When rhombohedral Sn₂S₃Se (R3̄m) is calculated with PET-OMAD-S (machine-learned potential), the bulk modulus is 39 GPa.